Within the RPA on formation and cohesion (on PBE's orbitals), orthorhombic nickel monosilicide in Pmmn is found to have an energy of formation from the elements within the RPA of -0.35 eV atom⁻¹ and an E_coh (RPA) of 4.53 eV atom⁻¹. Experimentally, NiSi (Pnma) has a formation enthalpy of -83.9 kJ/mol (298 K).